aminated m-HfO2(001) (3.8 μ-NH2 nm⁻², 3.8 μ-OH nm⁻²), Cl atom (bonded to Hf; one of 2 alike) of intact adsorbed HfCl4, surface coverage 0.95 nm⁻² / PBEsol ΔSCF on r²SCAN+rVV10 geometries (remark: its lab check passed, but had no case like this; the surface is metastable, as it has a lower form) / Cl 2p3/2 core ionization energy (relative to the vacuum level of the surface with no adsorbate, calibrated using one experimental peak): 203.16 eV